DFT results

Within PBEsol on HSE06 geometries, a Cd atom occupying a Hf lattice site (Cd$_\text{Hf}$) in monoclinic HfO$_{2}$ (space group P2$_{1}$/c) (charge -1, spin 1/2, about C1 symmetry, nucleus: Hf with 7 O at 2.04 to 2.25 Å, 2.13 Å from the atom with the most spin) (remark: this charge is never the stable one; the isotropic part lacks core polarization) is found to have an A$_{iso}$(¹⁷⁷Hf) of -14.0 MHz and a dipolar ¹⁷⁷Hf hyperfine coupling constant T (A∥ = a$_{iso}$ + 2T) of -0.52 MHz.